YAuSSe [Cmm2, #35] | GW (G0W0 from PBEsol) | calculated direct band gap: 0.978 eV
BeAg2TiS4 [I-42m, #121] | HSE | calculated direct band gap: 2.311 eV
In2BNP2 [Cm, #8], -2.25% axial strain along [001] at fixed cross-section | HSE | calculated direct band gap: 0.790 eV | strain energy: 5.075 meV atom⁻¹ | axial stress under uniaxial loading (tensile positive): -4.309 GPa
InAl4P5 [Imm2, #44], +2.25% shear, axes [100] and [001] | GW (G0W0 from r2SCAN) | calculated direct band gap: 2.206 eV